Computed values

Zn2Pd3O8 (space group C2/m, monoclinic) / r2SCAN meta-GGA / volume 11 Å³ per atom